| crystal | space group | case | theory | result |
|---|---|---|---|---|
| Cs2AgCl | R3m, #160 | - | MACE-MPA-0 (machine-learned potential) | lowest zone-centre optic mode frequency (negative when imaginary) 36.39 cm^-1 |
| Ru4NiPdAl4 | Amm2, #38 | uniaxial strain ∥ [001]: -1% | MACE-MPA-0 (machine-learned potential) | lowest zone-centre optic mode frequency (negative when imaginary) 35.21 cm^-1 |
| ordered Sn0.2Ge0.1Si0.7 | R3m, #160 | - | PET-OMAD-S (machine-learned potential) | lowest zone-centre optic mode frequency (negative when imaginary) 41.61 cm^-1; isotropic average of the lattice thermal conductivity tensor at 300 K 26.48 W m⁻¹ K⁻¹; lattice thermal conductivity κ⊥ (normal to c) at 300 K 32.23 W m⁻¹ K⁻¹; c-axis lattice thermal conductivity at 300 K 14.97 W m⁻¹ K⁻¹; lattice thermal conductivity (κxx + κyy + κzz)/3 at 300 K with one isotope per element 29.31 W m⁻¹ K⁻¹ |
| Na2LiRhH6 | P-3m1, #164 | (0001) biaxial strain, ε = +0.8% | PBEsol | lowest zone-centre optic mode frequency (negative when imaginary) 130.2 cm^-1 |